compound; case; theory; remark; thermodynamic charge-state transition energy (+3/+2) measured from the valence band top of amorphous InGaZnO4 [eV]
V_O with added Cl near the a-SiO2/a-InGaZnO4 interface; in the amorphous InGaZnO4, 0.8 Å away from interface 1; HISS; "one site in one model; the glass itself may hold the carrier; involves a charge at which the stack's own anions bond to each other; the same calculation in HSE06 missed its lab check"; 0.49
V_O with added N near the a-Al2O3/a-InGaZnO4 interface; in the amorphous Al2O3, 0.6 Å away from interface 1; DFT (r2SCAN); "one site in one model; a metastable level in HSE06; the defect moves or rebonds away from this site; includes a wider rearrangement of the stack; its depth differs with its charge; the same calculation in HSE06 missed its lab check"; 0.79